Computed values

* C + Ge system (two neutral atoms in free space), lowest electronic state found, spin-unrestricted: scalar-relativistic LDA (remark: unlike r2SCAN's) net number of unpaired spins (1.5 Å apart) 0.00
* diamond cubic Si in Fd-3m, Ge on Si's site next to a vacancy of Si, charge -1, spin 3/2, about C3v symmetry, nucleus: Si with 4 Si at 2.36 to 2.37 Å, 2.37 Å from the atom with the most spin, mean of 3 alike: r²SCAN on HSE06 geometries (remark: the ground state is unsure; rough, as it's sensitive to the k-mesh; the isotropic part lacks core polarization) isotropic ²⁹Si hyperfine coupling a -5.51 MHz, axial ²⁹Si hyperfine coupling b (A∥ = a + 2b) -1.37 MHz
* clean RuAl(110) surface, surface Ru atom (bonded to 6 Al and 4 Ru, and to 2 O and Ru of the adsorbate; 0.1 Å above the adsorbate-free surface's top heavy atom; one of 2 alike) beside intact adsorbed RuO4, coverage 1.00 per nm²: r²SCAN on r²SCAN+rVV10 geometries (remark: partly dissociated, with a bond stretched by over 18%; at best metastable, as a reacted form is lower) Bader charge of Ru (ground state) -0.77 e, Bader charge of Ru (with the core hole, counting its charge) -0.80 e
* (101)-oriented α-cristobalite SiO$_{2}$ with 4.9 × 10¹⁴ surface Si-CH$_{3}$ groups/cm², N atom (in F2N; bonded to 2 F, and to C of the surface) of reacted NF3 (split into CH3F2N (with CH3 from the slab, with no bond to the surface) and F (on Si)), coverage 0.61 per nm²: r²SCAN ΔSCF on r²SCAN+rVV10 geometries (remark: not checked against measurements; other products may be lower) initial-state part of the N 1s shift (relative to N bonded to 3 F in gaseous NF3) -3.59 eV
* free-standing (011) slab of polar orthorhombic (Pca21) HfO$_{2}$ with 8 cation layers, polar axis c, with 3 H2O taken up on each face per 37 Å² cell: r²SCAN+rVV10 (remark: not checked against measurements; sensitive to the arrangement of H; the k-mesh can miss a band edge) electron affinity (from the bulk band edge, polarization's positive face) 0.42 eV, electron affinity (from the bulk band edge, polarization's negative face) 2.92 eV
* CH$_{3}$OH on Ir(111) with 3.9 preadsorbed F atoms per nm², 1.03 nm² cell: rev-vdW-DF2 (remark: this method missed its lab check on clean surfaces) adsorption energy (negative if bound) -1.55 eV, change in adsorption energy from the clean surface (positive if weaker) -0.84 eV
* reaction CH$_{3}$CH$_{2}$CH$_{2}$CH$_{3}$(a) → CH$_{3}$CH$_{2}$CH$_{2}$CH$_{2}$(a) + H(a) on Al-terminated γ-TiAl(110): r²SCAN+rVV10//rev-vdW-DF2 (remark: the same calculation in rev-vdW-DF2 missed its lab check; the slab's lower magnetic state isn't used) activation barrier from the adsorbed reactant 1.56 eV, energy of the transition state relative to the gas-phase reactant 1.23 eV
* anion dissociation (WOS⁻ → WO + S⁻, gas phase): ωB97M-V//ωB97X-D3(BJ) (remark: not checked against measurements; a ground state's spin is unsure) dissociation energy at 0 K 4.85 eV
* β-PbF$_{2}$ (111) surface, reaction Pb* + 2 F* + Sn(acac)2(g) → Pb vacancy + PbF(acac)(g) + SnF(acac)(g) at a top Pb atom (originally bonded to 7 F), 1.35 nm² cell: r²SCAN+rVV10 (remark: this method missed its lab check on which materials etch; the vacancy's form may be peculiar to r2SCAN+rVV10) overall reaction energy per atom removed 2.22 eV
* SiH$_{2}$CH$_{3}$/CoSi$_{2}$(111) (Si-terminated): rev-vdW-DF2 (remark: this method missed its lab check) formation energy (against CH4(g), SiH4(g) and H2(g)) -0.63 eV
* the reaction CO2* → CO* + O* on Si-terminated Mo3Si(110): optB88-vdW//rev-vdW-DF2 (remark: the same calculation in rev-vdW-DF2 missed its lab check) activation barrier from the adsorbed reactant 0.30 eV, energy of the transition state relative to the gas-phase reactant -0.15 eV
* antiparallel bilayer of WSi2N4 on MoSi2N4 in AbBcBbA CbBaBbC stacking, sites lettered from the bottom, anions in capitals, strained to a common lattice: LDA (remark: not checked against measurements) energy relative to AbBcBbA BaAcAaB stacking 39.57 meV per unit cell, interlayer spacing between the facing atomic planes 3.180 Å, electrostatic potential step (vacuum above minus below) 1.1 mV, interlayer shear mode of rigid layers 6.2 cm-1, interlayer breathing mode of rigid layers 21.8 cm-1
* SnS$_{2}$/Ga$_{2}$Se$_{3}$ heterobilayer with polar α-In$_{2}$Se$_{3}$-type Ga$_{2}$Se$_{3}$, 1×1 on 1×1 cells, the polar layer strained to fit, as the polar layer's dipole switches from away from SnS2 to toward it: r²SCAN+rVV10 (remark: not checked against measurements; rough, as the gap is nearly or fully closed) change in energy 0.12 meV/Å², change in the conduction band offset (SnS2's edge minus the polar layer's) -0.960 eV, change in the mean electrostatic potential at SnS2's atoms relative to the polar layer's 0.953 V
* aqueous-phase hydrolysis of the Si-O linkage by H$_{3}$O⁺ in the Si(OH)$_{3}$-OSiH$_{3}$ cluster representing SiO$_{2}$, 1 further explicit water, etchant at 1 mol/L, associative path: r²SCAN-D4/SMD//B3LYP-D4 (remark: this method missed its lab check; with so few waters the separated reactants lie too high, so the etchant seems too reactive) Gibbs energy barrier at 25 °C (largest rise from the reactants or any minimum reached first) 80.0 kJ/mol, log10 of the Eyring rate per bond in s⁻¹ (25 °C, 1 mol/L of etchant) -1.2
* 4H-SiC in P63mc, B on C's site next to interstitial O, 4H polytype, charge 0, spin 1/2, on the hexagonal site of C, about Cs symmetry, nucleus: Si with 3 C at 1.87 to 1.89 Å and 1 B at 1.89 Å, 1.89 Å from the atom with the most spin, mean of 2 alike: PBEsol on HSE06 geometries (remark: this charge is never the stable one; the isotropic part lacks core polarization) isotropic ²⁹Si hyperfine coupling a 14.2 MHz, axial ²⁹Si hyperfine coupling b (A∥ = a + 2b) 0.58 MHz
* the reaction TiH* → Ti* + H* on N/Ti-terminated TiN(100): optB88-vdW//rev-vdW-DF2 (remark: the same calculation in rev-vdW-DF2 missed its lab check) activation barrier from the adsorbed reactant 1.06 eV